{"formula": "a-SiO₂ with an OH site density of 4.1 sites/nm²", "case": "reaction [C6H4N3]* + MoCl5 → Cl* + [C6H4N3]MoCl4 at a full inhibitor layer of benzotriazole (bound by benzotriazole + OH* → C6H4N3* + H2O; 2.1 per nm²), slab cell with a surface area of 1.45 nm²", "xc": "HSE06-D3(BJ)//r²SCAN+rVV10", "remark": "not checked against measurements; from a constrained structure, not a true saddle; one patch of a glass that a learned potential made; the slab has a lower form", "transition-state energy (relative to the separated reactants) [eV]": 1.10, "activation barrier (from the adsorbed state) [eV]": 2.14}